Calculated properties

Q: What does r2SCAN give for cadmium tin diarsenide (CdSnAs₂) [No. 166]?
A: The N(E) within ~0.2 eV of EF is 0.545 states/eV per atom and the average band velocity magnitude at EF is 7.221 10⁵ m/s.

Task: estimate the PBEsol result for alpha′-CoFe(110) (7.9 Å thick film).
Answer: N(E) within ~0.2 eV of EF 0.696 states/eV per atom, spin polarization ratio near the Fermi energy -56.79 % and largest local spin magnetic moment μ_spin 2.828 Bohr magnetons

Task: estimate the PBE result for the (112̄0) facet of cobalt nickel silicide (CoNi₂Si₆) [No. 164] (5.6 Å thick film) (remark: doubtful).
Answer: N(E) within ~0.2 eV of EF 0.483 states/eV per atom

Q: What does PBEsol give for intermetallic PdAu₄(001) [No. 12] (6.0 Å thick film)?
A: The N(E) within ~0.2 eV of EF is 0.366 states/eV per atom.